Computed values

rev-vdW-DF2//r2SCAN+rVV10 gives the etch reaction AlF3(s) + 3 Hacac(g) → Al(acac)3(g) + 3 HF(g) of bulk AlF3 (R-3c) (remark: only r2SCAN+rVV10 has a lab check's verdict) an overall reaction energy per atom removed of 1.93 eV.
ωB97M-V//r2SCAN+rVV10 gives the reaction Al* + 3 F* + 2 Sn(acac)2(g) → Al vacancy + AlF(acac)2(g) + 2 SnF(acac)(g) at a top Al atom (originally bonded to 2 O and 2 F) on non-crystalline Al2O3 with 7.2 F atoms per square nanometre (1.11 nm² cell) (remark: r2SCAN+rVV10 missed its lab check on which materials etch; one patch of a glass that a learned potential made; the surface is metastable, as it has a lower form) an overall reaction energy per atom removed of 1.68 eV.
RPBE//r2SCAN+rVV10 predicts that the reaction Zr* + 4 F* + 2 C2H6(g) → Zr vacancy + ZrF2(C2H5)2(g) + 2 HF(g) at a top Zr atom (originally bonded to 6 F) on β-ZrF4(100) slab (1.54 nm² cell) (remark: r2SCAN+rVV10 missed its lab check on which materials etch) has an overall reaction energy per atom removed of 5.74 eV.